Simulation summary

Na2InCrO4 (P2/m) / HSE / calculated band-gap energy 4.25 eV
Na5H7Se4O18 (P-1) / HSE / calculated band-gap energy 5.72 eV